LAK on r2SCAN geometries gives an O atom (bonded to 3 Ga; 2.20 Å from the defect) at interstitial H (charge -1; as a hydroxyl; nearest metals In at 2.7 Å, In at 2.7 Å, Ga at 2.9 Å, In at 3.0 Å and In at 3.0 Å) in amorphous In-Ga mixed oxide with a molar In-to-Ga ratio of 1:1 (remark: such values missed their lab check; a learned potential made the glass; metals trap two of the electrons, and in HSE06 such forms are almost never as stable as charge +1) a ¹⁷O quadrupolar coupling constant C_Q of 4.01 MHz.
DFT-r2SCAN predicts that an O atom (bonded to 2 In, 1 Ga and 1 Zn; 2.95 Å from the defect) at an O vacancy holding one H (charge -1; as H on metal; the missing O was bonded to 3 In and 1 Ga; nearest metals In at 2.1 Å, In at 2.3 Å, Ga at 2.4 Å, In at 2.6 Å and Ga at 3.7 Å) in non-crystalline InGaZnO4 (remark: such values missed their lab check; a learned potential made the glass; metals trap two of the electrons, and in HSE06 such forms are almost never as stable as charge +1) has a ¹⁷O quadrupolar coupling constant C_Q of 3.78 MHz and an asymmetry parameter η of the electric field gradient tensor of 0.74.
DFT-r2SCAN gives an O atom (bonded to 4 In at 2.10 to 2.32 Å) (the higher in coupling of 2 such) in non-crystalline In2O3 (defect-free, melt-quenched sample 3) (remark: such values missed their lab check; a learned potential made the glass) a ¹⁷O quadrupolar coupling constant C_Q of 2.03 MHz and an asymmetry parameter η of the electric field gradient tensor of 0.14.
DFT-r2SCAN predicts that an O atom (bonded to 3 Ga at 1.81 to 2.31 Å) in amorphous In-Ga mixed oxide with a molar In-to-Ga ratio of 1:5 (defect-free, melt-quenched sample 2) (remark: such values missed their lab check; a learned potential made the glass; the sign means little, as η is near 1) has a ¹⁷O quadrupolar coupling constant C_Q of -4.98 MHz and an asymmetry parameter η of the electric field gradient tensor of 0.90.
LAK on r2SCAN geometries gives an O atom (bonded to 4 In at 2.12 to 2.37 Å) in amorphous In-Ga-Zn-O (In:Ga:Zn = 4:2:3) (defect-free, melt-quenched sample 1) (remark: such values missed their lab check; a learned potential made the glass) a ¹⁷O quadrupolar coupling constant C_Q of -1.77 MHz.
r2SCAN with semicore states gives an O atom (bonded to 4 Zn at 1.97 to 2.08 Å) in amorphous In-Ga-Zn-O (In:Ga:Zn = 1:1:4) (defect-free, melt-quenched sample 1) (remark: such values missed their lab check; a learned potential made the glass) a ¹⁷O quadrupolar coupling constant C_Q of -2.49 MHz.
DFT-r2SCAN predicts that an O atom (bonded to 4 In; 2.82 Å from the defect) at an O vacancy (charge +2; the missing O was bonded to 3 In and 1 Ga; nearest metals In at 2.2 Å, Ga at 2.2 Å, In at 2.4 Å, In at 2.7 Å and Zn at 3.0 Å) in amorphous In-Ga-Zn-O (In:Ga:Zn = 4:1:1) (remark: such values missed their lab check; a learned potential made the glass; includes a lasting rearrangement of the glass) has a ¹⁷O quadrupolar coupling constant C_Q of 3.91 MHz and an asymmetry parameter η of the electric field gradient tensor of 0.33.
DFT-r2SCAN gives an O atom (bonded to 3 Ga; 2.89 Å from the defect) at an O vacancy holding one H (charge -1; as H on metal; the missing O was bonded to 1 In, 2 Ga and 1 Zn; nearest metals Ga at 1.6 Å, In at 1.8 Å, Ga at 2.1 Å, Zn at 2.6 Å and Zn at 3.6 Å) in amorphous In-Ga-Zn-O (In:Ga:Zn = 1:2:1) (remark: such values missed their lab check; a learned potential made the glass; metals trap two of the electrons, and in HSE06 such forms are almost never as stable as charge +1) a ¹⁷O quadrupolar coupling constant C_Q of 5.67 MHz and an asymmetry parameter η of the electric field gradient tensor of 0.48.
DFT-r2SCAN gives an O atom (bonded to 2 In and 1 Ga at 1.83 to 2.15 Å) in amorphous In-Ga mixed oxide with a molar In-to-Ga ratio of 3:1 (defect-free, melt-quenched sample 3) (remark: such values missed their lab check; a learned potential made the glass) a ¹⁷O quadrupolar coupling constant C_Q of 4.52 MHz and an asymmetry parameter η of the electric field gradient tensor of 0.25.
DFT-r2SCAN predicts that an O atom (bonded to 2 In, 1 Ga and 1 Zn; 3.92 Å from the defect) at an O vacancy (charge 0; the missing O was bonded to 1 In and 2 Ga; nearest metals Ga at 1.5 Å, Ga at 1.6 Å, In at 2.7 Å, Zn at 3.3 Å and In at 3.5 Å) in amorphous In-Ga-Zn oxide (In:Ga:Zn = 1:3:2) (remark: such values missed their lab check; a learned potential made the glass) has a ¹⁷O quadrupolar coupling constant C_Q of -2.58 MHz and an asymmetry parameter η of the electric field gradient tensor of 0.47.
LAK on r2SCAN geometries predicts that an O atom (bonded to 2 In and 1 Zn; 3.32 Å from the defect) at interstitial H (charge -1; as H on metal; nearest metals Zn at 1.7 Å, Zn at 1.7 Å, Ga at 2.8 Å, Zn at 3.0 Å and In at 3.1 Å) in amorphous In-Ga-Zn-O (In:Ga:Zn = 5:1:6) (remark: such values missed their lab check; a learned potential made the glass; usually not the lowest form at this charge) has a ¹⁷O quadrupolar coupling constant C_Q of 4.09 MHz.
LAK on r2SCAN geometries gives an O atom (bonded to 2 In and 2 Zn; 3.05 Å from the defect) at an O vacancy holding two H (charge +2; as one H on metal and a hydroxyl; the missing O was bonded to 2 In and 2 Zn; nearest metals Zn at 1.8 Å, In at 2.1 Å, In at 2.4 Å, Zn at 3.0 Å and Ga at 3.4 Å) in amorphous In-Ga-Zn-O (In:Ga:Zn = 1:1:2) (remark: such values missed their lab check; a learned potential made the glass) a ¹⁷O quadrupolar coupling constant C_Q of -2.29 MHz.
HSE06 on r2SCAN geometries predicts that an O atom (bonded to 4 Zn; 3.87 Å from the defect) at an O vacancy holding two H (charge +2; as one H on metal and a hydroxyl; the missing O was bonded to 2 In and 2 Zn; nearest metals Zn at 1.8 Å, Zn at 2.3 Å, In at 2.5 Å, In at 2.6 Å and Zn at 2.8 Å) in amorphous In-Zn mixed oxide with a molar In-to-Zn ratio of 1:3 (remark: such values missed their lab check; a learned potential made the glass) has a ¹⁷O quadrupolar coupling constant C_Q of -1.85 MHz.
DFT-r2SCAN predicts that an O atom (bonded to 1 Ga and 3 Zn; 2.63 Å from the defect) at an O vacancy (charge 0; the missing O was bonded to 1 Ga and 3 Zn; nearest metals Zn at 2.1 Å, Zn at 2.1 Å, Zn at 2.5 Å, Ga at 2.6 Å and Ga at 3.1 Å) in amorphous In-Ga-Zn-O (In:Ga:Zn = 1:3:6) (remark: such values missed their lab check; a learned potential made the glass) has a ¹⁷O quadrupolar coupling constant C_Q of 4.35 MHz and an asymmetry parameter η of the electric field gradient tensor of 0.54.
HSE06 on r2SCAN geometries gives an O atom (of a hydroxyl; neighbours Zn at 1.96 Å (which has 4 O), In at 2.22 Å (6 O); H at 0.968 Å; 0.97 Å from the defect) at interstitial H (charge -1; as a hydroxyl; nearest metals Zn at 2.4 Å, Ga at 2.9 Å, In at 2.9 Å, In at 2.9 Å and In at 3.0 Å) in amorphous In-Ga-Zn-O (In:Ga:Zn = 2:1:1) (remark: such values missed their lab check; a learned potential made the glass; it may ionize in a larger cell; metals trap two of the electrons, and in HSE06 such forms are almost never as stable as charge +1) a ¹⁷O quadrupolar coupling constant C_Q of -6.49 MHz and an asymmetry parameter η of the electric field gradient tensor of 0.40.
DFT-r2SCAN predicts that an O atom (bonded to 3 In and 1 Zn; 2.69 Å from the defect) at an O vacancy (charge +2; the missing O was bonded to 3 In; nearest metals In at 2.2 Å, In at 2.9 Å, In at 3.0 Å, Zn at 3.1 Å and Ga at 3.6 Å) in amorphous In-Ga-Zn-O (In:Ga:Zn = 2:1:2) (remark: such values missed their lab check; a learned potential made the glass) has a ¹⁷O quadrupolar coupling constant C_Q of 3.00 MHz and an asymmetry parameter η of the electric field gradient tensor of 0.68.